Computed values

Compound & Symmetry & Functional & Result \\
\hline
Sr$_{4}$Bi$_{4}$Mn$_{2}$Nb$_{4}$O$_{23}$ & C2/m & r2SCAN+U & hole mass (along [101]) 1.3 m_e; hole mass (along [10−1]) 2.9 m_e \\
C$_{6}$H$_{12}$N$_{2}$O$_{7}$Te & P-1 & r2SCAN+rVV10 & hole mass (at 21° from a) 2.2 m_e; hole mass (at 21° from b) 6.3 m_e; hole mass (at 9° from the normal to the ab plane) 18 m_e \\
K$_{2}$In$_{2}$Sb$_{2}$O & C2/m & r2SCAN+rVV10 & hole mass (along b) 0.16 m_e; hole mass (at 7° from c) 1.9 m_e; hole mass (at 7° from the normal to the bc plane) 9.1 m_e \\
C16H13BrFN3O2S & P-1 & r2SCAN+rVV10 & hole mass (at 27° from [1−11]) 10 m_e; hole mass (at 20° from [011]) 21 m_e; hole mass (at 21° from [11−1]) 25 m_e \\
Mo$_{2}$SBr$_{2}$ & Cmcm & r2SCAN+rVV10 & hole mass (along c) 0.26 m_e; hole mass (along b) 1.5 m_e \\
K$_{2}$TiTeO$_{6}$ & R3 & r2SCAN & hole mass (in the ab plane) 18 m_e; hole mass (along c) 38 m_e \\
Cs$_{2}$Pb$_{2}$ICl$_{5}$ & Amm2 & r2SCAN+rVV10 & hole mass (along b) 0.20 m_e; hole mass (along a) 0.28 m_e; hole mass (along c) 0.40 m_e \\
Ag$_{2}$SnSiTe$_{4}$ & Fmm2 & r2SCAN+rVV10 & hole mass (along b) 0.19 m_e; hole mass (along a) 0.44 m_e; hole mass (along c) 0.59 m_e \\
Cd$_{5}$Te$_{4}$Se & P3m1 & r2SCAN+rVV10 & hole mass (in the ab plane) 0.63 m_e \\
Tl3BiPu2Te6 & C2/m & r2SCAN+rVV10 & hole mass (at 2° from the normal to the ab plane) 0.54 m_e; hole mass (at 2° from a) 0.78 m_e; hole mass (along b) 0.81 m_e \\
PbBiVO$_{5}$ & C2/m & r2SCAN & hole mass (at 16° from the normal to the bc plane) 0.75 m_e; hole mass (at 16° from c) 2.5 m_e; hole mass (along b) 5.7 m_e \\
Tl(NO$_{3}$)$_{2}$ & P1 & r2SCAN & hole mass (at 23° from a) 4.4 m_e; hole mass (at 10° from [1−11]) 9.5 m_e; hole mass (at 11° from [1−1−1]) 37 m_e \\
LiPbScO$_{4}$ & Imma & r2SCAN & hole mass (along c) 2.0 m_e; hole mass (along a) 4.1 m_e; hole mass (along b) 4.6 m_e \\
C$_{13}$H$_{9}$BrO & P-1 & r2SCAN+rVV10 & hole mass (at 28° from [111]) 19 m_e; hole mass (at 4° from [10−1]) 25 m_e \\
K2CaZr(C2O4)4·8H2O & I-4 & r2SCAN+rVV10 & hole mass (in the ab plane) 4.9 m_e; hole mass (along c) 29 m_e \\
MgAsS$_{2}$Br & C2/m & r2SCAN+rVV10 & hole mass (at 2° from [101]) 0.93 m_e; hole mass (along b) 1.8 m_e; hole mass (at 13° from [10−1]) 7.1 m_e \\
NaPbVF$_{6}$ & P-31c & r2SCAN+U & hole mass (in the ab plane) 6.6 m_e; hole mass (along c) 3.8 m_e \\
AgSb$_{3}$S$_{5}$ & C2/m & r2SCAN & hole mass (along b) 0.32 m_e; hole mass (at 2° from the normal to the bc plane) 0.45 m_e; hole mass (at 2° from c) 0.73 m_e \\
FrRa$_{2}$Ni$_{2}$F$_{9}$ & R3m & r2SCAN+U & hole mass (in the ab plane) 5.8 m_e; hole mass (along c) 15 m_e \\
LaTc$_{3}$O$_{12}$ & R3c & r2SCAN & hole mass (in the ab plane) 19 m_e \\
Ba$_{3}$CeNp$_{2}$O$_{9}$ & P-3m1 & r2SCAN & hole mass (in the ab plane) 8.5 m_e; hole mass (along c) 13 m_e \\
Li$_{5}$VO$_{4}$F & Cc & r2SCAN+U & hole mass (along b) 20 m_e; hole mass (normal to the bc plane) 26 m_e; hole mass (along c) 46 m_e \\
KTlReCl6 & P-31c & r2SCAN+rVV10 & hole mass (in the ab plane) 5.3 m_e; hole mass (along c) 5.5 m_e \\
CsTlSiSe2S & C2/m & r2SCAN+rVV10 & hole mass (along b) 0.68 m_e; hole mass (at 17° from a) 3.8 m_e; hole mass (at 17° from the normal to the ab plane) 4.9 m_e \\